compound; space group; case; method; average volume per atom [A^3/atom]
Co2Fe3Pt; P2/m, no. 10; biaxial ε∥ = +0.75%, (001) plane; PBE; 12